[r²SCAN on HSE06 geometries] m-O₂Zr, tantalum-for-zirconium substitution, charge 0, spin 1/2, about C1 symmetry, nucleus: Zr with 7 O at 2.05 to 2.28 Å, 3.44 Å from the atom with the most spin (remark: hardly checked against measurements for such a metal; the isotropic part is numerically unsure by about 3 MHz; the isotropic part lacks core polarization; in a test radical the isotropic part was over 25% off the all-electron value): isotropic hyperfine parameter a for zirconium-91 = -10.7 MHz